Calculated properties

- Al on the Si site at the tetragonal MoSi2(110)/Ru(0001) coincidence interface, on the Si site 1.1 Å from the interface, 1 solute atom per 1.24 nm², 7:19 surface cell match, 4.2° rotation, Ru strained by 1.6% and 1.3%: DFT-r2SCAN (remark: not checked against measurements; an idealized interface, with no sites tried inside the Ru) impurity segregation energy with respect to a substitutional lattice site in bulk MoSi2 (negative if bound) -0.05 eV
- As substituting for Si at the coincidence interface of tetragonal MoSi2(110) with Ti-terminated TiN(111), solute on the most open Si site, one per 0.71 nm², 4:9 cell match, 0.1° rotation, TiN strain 0.9% and 0.6%: DFT-r2SCAN (remark: not checked against measurements; an idealized interface, with no sites tried inside the TiN) impurity segregation energy with respect to a substitutional lattice site in bulk MoSi2 (negative if bound) -0.31 eV
- C substituting for Si at the coincidence interface of tetragonal MoSi2(110) with bcc Ta(110), interfacial solute density of one atom per 1.06 nm², 3:7 surface cells in coincidence at 24.7°, tantalum layer strained by 1.4% and -3.1%: DFT-r2SCAN (remark: not checked against measurements; an idealized interface, with no sites tried inside the Ta; the solute relaxes over 1 Å off that site) solute binding energy at the most stable site relative to a substitutional site in bulk MoSi2, negative if bound -2.00 eV
- tetragonal MoSi2(110)/graphene-bilayer coincidence interface with Cl replacing Mo, one solute in every 0.71 nm², 4:13 surface cells coincident, 13.9° twist, graphene lattice strained by 2.1% and 1.8%: RPBE+D4 (remark: not checked against measurements; an idealized interface, with no sites tried inside the graphene; the solute relaxes over 1 Å off that site) solute binding energy at the most stable site relative to a substitutional site in bulk MoSi2, negative if bound -5.08 eV
- Cu replacing Si at the (211) twin in C11b-structured MoSi2, Si substitutional site, 2.0 Å off the boundary plane, 1 solute/0.85 nm²: DFT-r2SCAN (remark: not checked against measurements) impurity segregation energy with respect to a substitutional lattice site in bulk MoSi2 (negative if bound) -0.29 eV